With PBEsol+U, we obtain for La2MgRhO6 (space group P21/c) (remark: without LO-TO splitting) a top optical phonon of 665 cm⁻¹.
Calculations on Ho(SeO3)Cl (space group Pnma) with r2SCAN meta-GGA yield a rms displacement at 298 K (Ho, a) of 0.100 Å, a rms displacement at 298 K (Ho, b) of 0.078 Å, a rms displacement at 298 K (Ho, c) of 0.082 Å, a rms displacement at 298 K (Se, a) of 0.096 Å, a rms displacement at 298 K (Se, b) of 0.096 Å and a rms displacement at 298 K (Se, c) of 0.098 Å.
Calculations on Sn2OF5 (space group C2/m) with HSE06 hybrid DFT yield an electronic permittivity of 2.73, a refractive index of 1.65, a birefringence of 0.066, a reflectance below the gap of 0.061 and an electronic polarisability of 10.0 Å³ per formula unit.
With r2SCAN+U, we obtain for Mn6OF11 (space group C2) (at 300 K) a frequency below which heat is carried (50%) of 65 cm-1 and a frequency below which heat is carried (90%) of 168 cm-1.
Calculations on rock-salt titanium monocarbide (evaluated at temperature T = 300 K) with r2SCAN meta-GGA yield a cubic forces at classical thermal displacements percent of harmonic of 9, a four phonon percent of heat carrying phonons scattering of 2 and a tunnelling percent of conductivity of 0.00.
Calculations on Zr5Te4 (space group I4/m) with r2SCAN meta-GGA yield a highest phonon frequency of 213 cm-1, a mean phonon frequency of 141 cm-1, a Debye temperature of the mean phonon frequency of 270 K, a widest phonon gap of 0 cm-1, a zero point energy of 26.2 meV/atom and an isochoric specific heat at 298 K of 0.223 J/(g K).
Calculations on CsHf2(PO4)3 (space group R-3c) (evaluated at temperature T = 300 K) with r2SCAN meta-GGA yield a cubic forces at classical thermal displacements percent of harmonic of 13, a four phonon percent of heat carrying phonons scattering of 20 and a tunnelling percent of conductivity of 18.
With HSE06 + SOC, we obtain for holes in Y2GeO5 (space group C2/c) a Seebeck coefficient at 300 K (doping 1e+18 per cm³) of 708 μV/K, a Seebeck coefficient at 300 K (doping 1e+19 per cm³) of 510 μV/K, a Seebeck coefficient at 300 K (doping 1e+20 per cm³) of 311 μV/K and a Seebeck coefficient at 300 K (doping 1e+21 per cm³) of 109 μV/K.
With r2SCAN+rVV10, we obtain for ordered In0.5Al0.5S (space group C2/m) a vibrational free energy (50 K) of 42 meV/atom, a vibrational free energy (100 K) of 38 meV/atom, a vibrational free energy (200 K) of 20 meV/atom, a vibrational free energy (298 K) of -8 meV/atom, a vibrational free energy (600 K) of -133 meV/atom and a vibrational free energy (1000 K) of -356 meV/atom.
With r2SCAN meta-GGA, we obtain for NbO(PO4) (space group Pna21) a mean on site force constant (Nb) of 521 N/m, a mean on site force constant (P) of 983 N/m and a mean on site force constant (O) of 329 N/m.
With r2SCAN meta-GGA, we obtain for MgTiIr2 (space group Fm-3m) (evaluated at temperature T = 600 K) a lattice thermal conductivity of 16 W/(m K), an isotopically pure lattice thermal conductivity of 16 W/(m K), a lattice thermal conductivity in 100 nm grains of 9.8 W/(m K), a lattice thermal diffusivity of 5.8 mm²/s, an isochoric heat capacity of 2.77 MJ/(m³ K) and a heat capacity weighted anharmonic linewidth percent of frequency of 1.0.
Calculations on electron carriers in CuSnSbSe3 (space group P21/m) with r2SCAN + SOC (remark: The undoped crystal's own electrons and holes change the coefficient by 10 μV/K or more up to 10¹⁹ per cm³ at 600 K and up to 10²⁰ at 900 K, and the second set's often at heavier doping and lower temperature too. Those values hang on the gap, and on giving electrons and holes the same relaxation time. r2SCAN usually makes a gap too narrow. HSE06 gives these bands a gap of 0.66 eV) yield a Seebeck coefficient at 300 K (doping 1e+18 per cm³) of -539 μV/K, a Seebeck coefficient at 300 K (doping 1e+19 per cm³) of -344 μV/K, a Seebeck coefficient at 300 K (doping 1e+20 per cm³) of -168 μV/K and a Seebeck coefficient at 300 K (doping 1e+21 per cm³) of -47 μV/K.
Calculations on electron carriers in TlCuZrS3 (space group Cmcm) with r2SCAN + SOC (remark: The undoped crystal's own electrons and holes change the coefficient by 10 μV/K or more up to 10¹⁹ per cm³ at 900 K, and the second set's often at heavier doping and lower temperature too. Those values hang on the gap, and on giving electrons and holes the same relaxation time. r2SCAN usually makes a gap too narrow. HSE06 gives these bands a gap of 1.54 eV) yield a Seebeck coefficient at 600 K (doping 1e+18 per cm³) of -678 μV/K, a Seebeck coefficient at 600 K (doping 1e+19 per cm³) of -483 μV/K, a Seebeck coefficient at 600 K (doping 1e+20 per cm³) of -288 μV/K and a Seebeck coefficient at 600 K (doping 1e+21 per cm³) of -107 μV/K.
Calculations on Ca2Cr2O5 (space group Ima2) with HSE06 hybrid DFT yield an electronic permittivity of 4.23, a refractive index of 2.06, a birefringence of 0.220, a reflectance below the gap of 0.120 and an electronic polarisability of 13.6 Å³ per formula unit.
With r2SCAN+U and HSE06, we obtain for cadmium ferrite (CdFe2O4) a highest polar longitudinal frequency of 620 cm-1.
With r2SCAN meta-GGA, we obtain for ordered In0.75Al0.25N (space group Cm) a band gap's slope at 300 K (by thermal expansion) of -0.03 meV/K, a band gap's zero point shift (by thermal expansion) of -22 meV and a band gap's shift at 300 K (by thermal expansion) of -25 meV.